hydrogenated amorphous silicon carbide (SiC:H) with 42% H (modelled as Si40C44H60), reaction Si-H + CH3OH → Si-OCH3 + H2 of one molecule with one Si-H bond, at one 1.49 Å bond picked as typical, with the attacked Si bonded to 1 H and 3 C, and the leaving H to 1 Si; PBE0-D3(BJ) on r2SCAN+rVV10 geometries (remark: not checked against measurements; the glass is a bond-switching model); energy of the pre-reaction complex relative to the gas-phase molecule and the bare glass: 0.56 eV
GeS$_{2}$ in the amorphous state, reaction Ge-S + NH3 → Ge-NH2 + H-S of one molecule with one Ge-S bond, at one Ge–S–Ge linkage of 89°, 2.42 Å breaking bond selected for a low-energy final state, target Ge bonded to 2 S, leaving S to 2 Ge; rev-vdW-DF2 on r2SCAN+rVV10 geometries (remark: not checked against measurements; a learned potential made the glass; includes a lasting rearrangement of the glass); energy of the pre-reaction complex relative to the gas-phase molecule and the bare glass: -0.48 eV
porous organosilicate glass (SiCOH) with two methyl groups to three Si (modelled as Si27C18O45H54), reaction Si-CH3 + CH3OH → Si-OCH3 + CH4 of one molecule with one Si-CH3 bond, at one 1.83 Å bond picked as typical, with the attacked Si bonded to 3 O and 1 C, and the leaving C to 3 H and 1 Si at angles of 110°, 110° and 112° to the bond; r2SCAN+rVV10 (remark: not checked against measurements; the glass is a bond-switching model); energy of the pre-reaction complex relative to the gas-phase molecule and the bare glass: -0.51 eV
amorphous ZrO2, reaction Zr-O + H2S → Zr-SH + H-O of one molecule with one Zr-O bond, at one 1.96 Å bond picked for a low product, with the attacked Zr bonded to 6 O, and the leaving O to 2 Zr at an angle of 146° to the bond; r2SCAN on r2SCAN+rVV10 geometries (remark: not checked against measurements; a learned potential made the glass; other bonds change too; the search is unsure in glasses with a metal); energy of the pre-reaction complex relative to the gas-phase molecule and the bare glass: 1.28 eV
hydrogenated amorphous silicon, with 10% H (modelled as H12Si108), reaction Si-Si + HCl → Si-Cl + H-Si of one molecule with one Si-Si bond, at one 2.29 Å bond picked for a low transition state, with the attacked Si bonded to 4 Si, and the leaving Si to 4 Si at angles of 62°, 111° and 138° to the bond; rev-vdW-DF2 on r2SCAN+rVV10 geometries (remark: not checked against measurements; a learned potential made the glass; some cells of the glass have a lower form); energy of the pre-reaction complex relative to the gas-phase molecule and the bare glass: -0.17 eV
Si$_{4}$O$_{5}$N$_{2}$ in the amorphous state, reaction Si-N + HBr → Si-Br + H-N of one molecule with one Si-N bond, for a single 1.75 Å bond selected for its low transition-state energy, attacked Si coordinated by 2 O and 2 N, leaving N by 3 Si at 115° and 129° to that bond; r2SCAN on r2SCAN+rVV10 geometries (remark: not checked against measurements; a learned potential made the glass); energy of the pre-reaction complex relative to the gas-phase molecule and the bare glass: -0.10 eV
hydrogenated amorphous silicon carbon nitride (SiCN:H) with 21 at.% H (model composition Si$_{46}$N$_{32}$C$_{26}$H$_{28}$), reaction Si-N + H2 → Si-H + H-N of one molecule with one Si-N bond, one 1.94 Å Si-N bond singled out for a low TS, attacked Si center bearing 2 N and 2 C, outgoing N attached to 3 Si with its other bonds 103° and 144° from the one that breaks; rev-vdW-DF2 on r2SCAN+rVV10 geometries (remark: not checked against measurements; the glass is a bond-switching model; this glass's gap and easiest reactions may be those of defects); energy of the pre-reaction complex relative to the gas-phase molecule and the bare glass: 0.43 eV
Ga$_{2}$O$_{3}$ in the amorphous state, reaction Ga-O + HF → Ga-F + H-O of one molecule with one Ga-O bond, attack on Ga bonded to 5 O, cleaving one typical 1.84 Å bond to O that links 3 Ga, at 99° and 129° to that bond; r2SCAN+rVV10 (remark: not checked against measurements; a learned potential made the glass; other bonds change too; the search is unsure in glasses with a metal); energy of the pre-reaction complex relative to the gas-phase molecule and the bare glass: -0.79 eV
borophosphosilicate glass (BPSG) with 3 B and 2 P atoms per 14 Si atoms (Si$_{28}$B$_{6}$P$_{4}$O$_{75}$ cell), reaction P-O + HCl → P-Cl + H-O of one molecule with one P-O bond, one site chosen for a low-lying TS, bond length 1.57 Å, attacked P neighbors: 4 O, leaving O neighbors: 1 P + 1 Si, P–O–Si angle: 151°; rev-vdW-DF2 on r2SCAN+rVV10 geometries (remark: not checked against measurements; the glass is a bond-switching model); energy of the pre-reaction complex relative to the gas-phase molecule and the bare glass: -0.43 eV
WO$_{3}$ in the amorphous state, reaction W-O + NH3 → W-NH2 + H-O of one molecule with one W-O bond, at one W–O–W linkage of 112°, 1.83 Å breaking bond selected for a low-energy final state, target W bonded to 6 O, leaving O to 2 W; r2SCAN on r2SCAN+rVV10 geometries (remark: not checked against measurements; a learned potential made the glass; other bonds change too; its cells are open ones, with large voids; the search is unsure in glasses with a metal); energy of the pre-reaction complex relative to the gas-phase molecule and the bare glass: -1.21 eV
SrTiO$_{3}$ in the amorphous state, reaction Sr-O + NH3 → Sr-NH2 + H-O of one molecule with one Sr-O bond, at one 2.54 Å bond chosen for a low-lying TS, where the attacked Sr has 6 O neighbors and the leaving O has 1 Ti and 3 Sr, at 98°, 109° and 133° to the bond; PBE0-D3(BJ) on r2SCAN+rVV10 geometries (remark: not checked against measurements; a learned potential made the glass; other bonds change too; the search is unsure in glasses with a metal); energy of the pre-reaction complex relative to the gas-phase molecule and the bare glass: -0.36 eV
TiO$_{2}$ in the amorphous state, reaction Ti-O + CH3OH → Ti-OCH3 + H-O of one molecule with one Ti-O bond, attack on Ti bonded to 6 O, cleaving one typical 1.97 Å bond to O that links 3 Ti, at 102° and 145° to that bond; PBE0-D3(BJ) on r2SCAN+rVV10 geometries (remark: not checked against measurements; a learned potential made the glass; other bonds change too; the search is unsure in glasses with a metal); energy of the pre-reaction complex relative to the gas-phase molecule and the bare glass: 1.47 eV
La$_{2}$Si$_{2}$O$_{7}$ in the amorphous state, reaction La-O + H2 → La-H + H-O of one molecule with one La-O bond, reaction at one typical 2.43 Å bond, where the attacked La has 8 O ligands and the departing O binds 1 Si and 2 La at 108° and 157° to that bond; rev-vdW-DF2 on r2SCAN+rVV10 geometries (remark: not checked against measurements; a learned potential made the glass; the search is unsure in glasses with a metal); energy of the pre-reaction complex relative to the gas-phase molecule and the bare glass: 0.32 eV
ZnSnO$_{3}$ in the amorphous state, reaction Zn-O + H2O → Zn-OH + H-O of one molecule with one Zn-O bond, at a representative 2.06 Å Zn–O bond, with the attacked Zn coordinated by 5 O, and the leaving O by 2 Sn and 2 Zn at 104°, 109° and 110° to that bond; PBE0-D3(BJ) on r2SCAN+rVV10 geometries (remark: not checked against measurements; a learned potential made the glass; other bonds change too; the search is unsure in glasses with a metal; the energy may include a settling of the glass); energy of the pre-reaction complex relative to the gas-phase molecule and the bare glass: 0.99 eV
Na$_{2}$Si$_{2}$O$_{5}$ in the amorphous state, reaction Na-O + H2 → Na-H + H-O of one molecule with one Na-O bond, at a representative 2.24 Å Na–O bond, with the attacked Na coordinated by 5 O, and the leaving O by 1 Si and 3 Na at 86°, 116° and 120° to that bond; rev-vdW-DF2 on r2SCAN+rVV10 geometries (remark: not checked against measurements; a learned potential made the glass; other bonds change too; the search is unsure in glasses with a metal; includes a lasting rearrangement of the glass); energy of the pre-reaction complex relative to the gas-phase molecule and the bare glass: 0.77 eV
silicon-rich amorphous SiN:H containing 13 at.% hydrogen (modeled as Si$_{52}$N$_{56}$H$_{16}$), reaction Si-H + HBr → Si-Br + H2 of one molecule with one Si-H bond, for one reaction site picked to give a low-energy transition state, where H bonded to 1 Si is displaced from Si bonded to 1 H and 3 N, breaking a 1.48 Å bond; PBE0-D3(BJ) on r2SCAN+rVV10 geometries (remark: not checked against measurements; the glass is a bond-switching model); energy of the pre-reaction complex relative to the gas-phase molecule and the bare glass: -0.51 eV